[HSE06] C (Fd-3m), N_C–O_C center, charge 0, spin 1/2, about Cs symmetry, nucleus: C with 4 C at 1.53 to 1.55 Å, 2.33 Å from the atom with the most spin, mean of 2 alike: ¹³C hyperfine tensor eigenvalue with the smallest absolute value = 41.6 MHz, middle principal component of the carbon-13 HFC tensor (ordered by magnitude) = 41.9 MHz, ¹³C hyperfine principal value Azz (largest in magnitude) = 54.7 MHz, core spin-polarisation contribution to the ¹³C Fermi contact term = -3.44 MHz
[HSE06] 3C-SiC (F-43m), Pt on Si's site, 3C polytype, charge 0, spin 1, about Cs symmetry, nucleus: C with 3 Si at 1.84 to 1.88 Å and 1 Pt at 2.05 Å, 2.05 Å from the atom with the most spin (remark: the ground state is unsure): ¹³C hyperfine tensor eigenvalue with the smallest absolute value = 0.65 MHz, middle principal component of the carbon-13 HFC tensor (ordered by magnitude) = 5.29 MHz, ¹³C hyperfine principal value Azz (largest in magnitude) = 28.8 MHz, core spin-polarisation contribution to the ¹³C Fermi contact term = -11.3 MHz